{"formula": "BaScAgSe₃ (barium scandium silver selenide)", "sg": "P2₁/m, #11", "case": "(001) in-plane biaxial strain of +0.8%", "xc": "GGA-PBEsol", "volume [Å³ per atom]": 25.1}